ZnIn7Ga2ON9 (Cm) by Meep, on r2SCAN with the gap of HSE06 → extinction ratio of the wire-grid polariser at a wavelength of 193 nm 40.6 dB, wire-grid transmittance T at λ = 193 nm 27 %
Ga₂BiSb₂ (Cmc2₁) by r2SCAN with the gap of HSE06, with independent particles → film k at 365 nm 2.35, optical constant n of the film at a wavelength of 365 nm 3.61
K₂Na₂Ca₂Hg₂BiSbAs₂ (Pmn2₁) by r²SCAN → crystal density 5.35 g/cm³, energy relative to competing phases 44 meV/atom, atomization energy per atom 2.33 eV atom⁻¹
Cs4B6Bi3Sb8 (F23) by HSE → calculated band-gap energy 1.0 eV
Ca₂MgTe₃ (P3̄m1), element: Te by r2SCAN, with a core hole → average Te 3d5/2 binding energy (core-hole method) 571.76 eV, maximum Te 3d5/2 BE difference between sites 0.01 eV
HgGe₂O₅ (C2/c) by r²SCAN → total magnetic moment per atom 0.0 μB/atom
IrTe₂ (C2/m) by r²SCAN → width of the hyperbolic energy window 0.09 eV, chroma C* 2, L* 76, a* -1, colour coordinate b* -2, smallest principal value of ħω_p 1.25 eV
CoNi₃H₆ (P1), (112)-oriented surface by r²SCAN → surface energy γ 1.0 J m⁻²
LiGe₃As₃ (C2/m), temperature: 300 by r2SCAN+rVV10 → lattice thermal conductivity along the most conductive direction at 300 K (BTE, r2SCAN) 14.19 W/(m K), r2SCAN-BTE orientationally averaged lattice thermal conductivity at 300 K in the isotopically pure limit 6.92 W/(m K), relative weight of four-phonon processes in the scattering of heat-conducting phonons at 300 K (r2SCAN Boltzmann transport) 16.2 %, Λ50 at 300 K (phonon BTE, r2SCAN) 66.7 nm, lattice contribution to the thermal conductivity along a at 300 K (Boltzmann transport, r2SCAN functional) 2.61 W/(m K), κph(300 K) parallel to b from the Peierls–Boltzmann equation at the r²SCAN level 14.19 W/(m K)
breathing pyrochlore LiGaCr₄O₈ by r2SCAN+U → total magnetic moment per atom 0.0 μB/atom
TlInSe₂ (R3m), start: r²SCAN, carriers: electrons by G₀W₀@r2SCAN → me* (G0W0, lightest direction) 0.20 m₀, G₀W₀ conduction-band effective mass in the heavy-mass direction 0.33 m₀, assured G0W0 electron DOS effective mass 0.56 m₀, Nv*K* (electrons, G_0W_0) 4.8, assured Fermi surface complexity factor for electrons from G0W0 3.2
GaAlS₃ (Cc) by r²SCAN → calculated direct gap Eg^dir 2.84 eV